Computed values

tetragonal NaRuO4 in #88 by r2SCAN => maximum local magnetic moment 0.35 μB, saturation magnetisation μ_0M_s 0.00 T
orthorhombic Ba6Ag5 in #71 by r2SCAN => magnetic moment per atom 0.00 μ_B/atom
tetragonal LiBe2InTe4 in #121 by r²SCAN+rVV10 => computed band gap 1.65 eV
monoclinic Sr2InAsO6 in #14 by HSE06 => computed direct band gap 2.89 eV, computed Eg (with SOC) 2.89 eV
trigonal NiSiTeO6 in #149 by HSE06 => maximum local magnetic moment 1.77 μB, saturation magnetisation μ_0M_s 0.00 T, energy change from FM to the most stable non-FM ordering -5 meV per magnetic atom
Mg17OsS18 in Pmmm by r²SCAN+rVV10 => modulus of elasticity in shear 57 GPa, Young modulus 140 GPa
TaO2F in R32 by r2SCAN => E_form -3.27 eV atom⁻¹
CuTe in R-3m, (0001) surface by r²SCAN+D4 => surface formation energy 0.04 J/m^2
monoclinic Gd2O3 in #12 by r2SCAN => magnetic moment per atom 0.00 μ_B/atom
triclinic Cs8BaTi2O9 in #2 by HSE06 => computed band gap 2.93 eV
orthorhombic Zr2AlGeSi2 in #38, (113)-oriented surface by r2SCAN => surface formation energy 1.58 J/m^2
rhombohedral CsYTe2 in #166 by r2SCAN => computed band gap 1.66 eV
PbZn6Pd7F42 in R-3 by r²SCAN0 => volumetric mass density 5.16 g/cm³, decomposition energy ΔEd (compound minus competing phases) 0 meV per atom
tetragonal Y5Os4Ge10 in #127 by r2SCAN => E_form -0.60 eV atom⁻¹
CoGaAl in Pnma, (212) surface, no spin by r2SCAN => WF 4.66 eV
trigonal Li2Ta7C6N2 in #164 by r2SCAN => average surface energy of the equilibrium crystal shape 0.76 J/m^2, proportion of the equilibrium particle surface occupied by the dominant facet type 65 %, equilibrium crystal shape (ECS) flatness 4.75, Wulff shape elongation 1, Wulff shape sphericity Ψ 0.59, nanoparticle formation energy (size 5 nm) -0.687 eV atom⁻¹